Computed values

InScN2 (P3m1), (11-20) surface, 3.5 Å film by GGA-PBE (remark: doubtful: it includes the strain energy of another functional's geometry) → surface energy per unit area 1.37 J/m²
(10-10)-oriented AgAuPd<sub>2</sub>Sn<sub>2</sub> surface (P-3m1), 12.1 Å slab by r²SCAN (remark: doubtful: it includes the strain energy of another functional's geometry) → surface energy per unit area 0.80 J/m²
(111)-oriented Ga<sub>3</sub>Lu surface (Pm-3m), 4.8 Å slab by r²SCAN → surface energy per unit area 1.05 J/m²
Cu2As (P4/nmm), (001) surface, 17.8 Å film by PET-OMat-S (machine-learned potential) → surface energy per unit area 0.63 J/m²
(110)-oriented ordered Sn<sub>0.5</sub>Ge<sub>0.5</sub>Sb surface (I-42d), 5.7 Å slab by GGA-PBEsol → surface energy per unit area 0.26 J/m²
(110)-oriented anatase-type zirconium dioxide surface, 7.1 Å slab by GGA-PBEsol → surface energy per unit area 1.69 J/m² [experimental value: ZrO2 (amorphous): mean surface energy 0.7 J/m² (surface enthalpy, derived from calorimetric data)]
(11-20)-oriented nickel monoaluminide surface (R-3m), 8.2 Å slab by GGA-PBE → surface energy per unit area 1.68 J/m²
(10-10)-oriented B4 zinc(II) oxide surface, 14.2 Å slab by DFT-LDA (remark: doubtful: it includes the strain energy of another functional's geometry) → surface energy per unit area 1.05 J/m²
(010)-oriented β-tungsten diphosphide surface, 22.3 Å slab by GGA-PBEsol → surface energy per unit area 1.70 J/m²
(11-20)-oriented ordered Mg<sub>0.25</sub>Zn<sub>0.75</sub>O surface (P3m1), 4.9 Å slab by GGA-PBE → surface energy per unit area 1.03 J/m²
(100)-oriented CoCuSi<sub>2</sub> surface (Pmn2<sub>1</sub>), 10.2 Å slab by GGA-PBEsol → surface energy per unit area 1.98 J/m²
(0001)-oriented hcp copper surface, 12.5 Å slab by PET-OMAD-S (machine-learned potential) → surface energy per unit area 1.63 J/m² [experimental value: Cu (Fm-3m): mean surface energy 1.78 J/m²]
(010)-oriented ordered Na<sub>0.5</sub>Li<sub>0.5</sub>Ga<sub>4</sub> surface (C2/m), 4.2 Å slab by AM05 (remark: doubtful: it includes the strain energy of another functional's geometry) → surface energy per unit area 0.65 J/m²
(100)-oriented Cl<sub>4</sub>H<sub>2</sub>Mg<sub>3</sub> surface (I4/mmm), 14.6 Å slab by DFT-LDA (remark: doubtful: it includes the strain energy of another functional's geometry) → surface energy per unit area 0.25 J/m²
Ni6MoSi6 (P6/mmm), (10-11) surface, 7.4 Å film by MACE-MPA-0 (machine-learned potential) → surface energy per unit area 1.81 J/m²
Hf2Nb3 (Fmmm), (010) surface, 7.4 Å film by PET-MAD-S 1.6 (machine-learned potential) → surface energy per unit area 1.81 J/m²
(010)-oriented Pb<sub>3</sub>S<sub>5</sub>Sn<sub>2</sub> surface (C2/m), 4.2 Å slab by GGA-PBE → surface energy per unit area 0.14 J/m²
cerussite (lead carbonate), (001)-oriented surface, 8.6 Å slab by GGA-PBE → surface energy per unit area 0.24 J/m²
(110)-oriented Ru<sub>2</sub>TaTi surface (Fm-3m), 6.6 Å slab by LDA (VWN) (remark: doubtful: it includes the strain energy of another functional's geometry) → surface energy per unit area 2.69 J/m²
(110)-oriented Cu<sub>2</sub>Ni surface (Fm-3m), 11.3 Å slab by EAM (force field) → surface energy per unit area 1.91 J/m²
(100)-oriented ordered GaP<sub>0.5</sub>Sb<sub>0.5</sub> surface (Pmn2<sub>1</sub>), 8.3 Å slab by SevenNet-l3i5 (machine-learned potential) → surface energy per unit area 0.43 J/m²
(11-20)-oriented Au<sub>6</sub>Cu surface (R-3m), 7.3 Å slab by r²SCAN (remark: doubtful: it includes the strain energy of another functional's geometry) → surface energy per unit area 1.17 J/m²
(11-20)-oriented antimony arsenide surface (R3m), 14.2 Å slab by DFT-LDA (remark: doubtful: it includes the strain energy of another functional's geometry) → surface energy per unit area 0.78 J/m²
(001)-oriented Au<sub>2</sub>Pd surface (I4/mmm), 17.8 Å slab by r²SCAN (remark: doubtful: it includes the strain energy of another functional's geometry) → surface energy per unit area 1.12 J/m²
(110)-oriented AuIrNi<sub>2</sub> surface (Pmmm), 4.3 Å slab by GGA-PBEsol (remark: doubtful: it includes the strain energy of another functional's geometry) → surface energy per unit area 1.96 J/m²
(110)-oriented half-Heusler titanium cobalt antimonide surface, 12.5 Å slab by LAK (remark: doubtful: it includes the strain energy of another functional's geometry) → surface energy per unit area 1.76 J/m²
LaNi2Ge2 (I4/mmm), (100) surface, 4.2 Å film by GGA-PBEsol → surface energy per unit area 1.39 J/m²
(100)-oriented CoIrNiSi<sub>6</sub> surface (Imm2), 5.7 Å slab by GGA-PBEsol → surface energy per unit area 1.73 J/m²
BaMgC2O6 (R-3m), (11-20) surface, 5.1 Å film by r²SCAN (remark: doubtful: it includes the strain energy of another functional's geometry) → surface energy per unit area 0.87 J/m²
Zn (Fm-3m), (001) surface, 5.8 Å film by PET-OMat-S (machine-learned potential) → surface energy per unit area 0.78 J/m² [experimental value: Zn (P63/mmc): mean surface energy 0.83 J/m² (solid-vapor, at the melting point)]
GeSiO4 (C2221), (110) surface, 15.0 Å film by DFT-LDA (remark: doubtful: it includes the strain energy of another functional's geometry) → surface energy per unit area 1.06 J/m²
(010)-oriented As<sub>2</sub>CrV surface (Pmc2<sub>1</sub>), 18.5 Å slab by MACE-MPA-0 (machine-learned potential) → surface energy per unit area 1.67 J/m²